Calculated properties

[harmonic transition-state theory on rev-vdW-DF2] HCOOH(a) → COOH(a) + H(a) on Ir(111) precovered with 1.9 hexafluoroacetylacetonato ligands/nm², 1.61 nm² cell, hfac: hexafluoroacetylacetonate (remark: this method missed its lab check on clean surfaces' barriers; any barrier to entering the layer is left out): log10 of the unblocked reaction probability per gas-surface encounter at 300 °C (no blocking by the layer) = -3.8
[harmonic transition-state theory on r²SCAN+rVV10//rev-vdW-DF2] the reaction CH3CH(CH3)OH* → CH3C(CH3)OH* + H* on Mo(110) precovered with 1.1 PhMe per nm², 1.75 nm² cell (remark: the same calculation in rev-vdW-DF2 missed its lab check on clean surfaces' barriers; any barrier to entering the layer is left out; may be too fast, as any rise to the separated fragments isn't counted): log10 of the unblocked reaction probability per gas-surface encounter at 300 °C (no blocking by the layer) = -2.1
[harmonic transition-state theory on r²SCAN+rVV10//rev-vdW-DF2] the reaction H2* → 2 H* on Rh(111) precovered with 2.5 (MeCp) per nm², 1.57 nm² cell (remark: the same calculation in rev-vdW-DF2 missed its lab check on clean surfaces' barriers; any barrier to entering the layer is left out; no saddle, as the path falls straight to the products; the slab's lower magnetic state isn't used): log10 of the unblocked reaction probability per gas-surface encounter at 300 °C (no blocking by the layer) = -0.1
[harmonic transition-state theory on r²SCAN+rVV10//rev-vdW-DF2] reaction Ru(cymene)(chd)* → Ru(cyclo[CH2CHCHCHCHCH])(cymene)* + H* on Ru(10-15) precovered with 5.9 O per nm², 1.69 nm² cell, chd: 1,3-cyclohexadiene, cymene: p-cymene (remark: the same calculation in rev-vdW-DF2 missed its lab check on clean surfaces' barriers; the barrier may be far too high, as the path may not begin at the reactant's lowest pose; the layer rearranges into a higher form than its reference, and a lower one may exist; the search may have missed a lower arrangement of the layer; may be too fast, as any rise to the separated fragments isn't counted): log10 of the unblocked reaction probability per gas-surface encounter at 300 °C (no blocking by the layer) = 0.0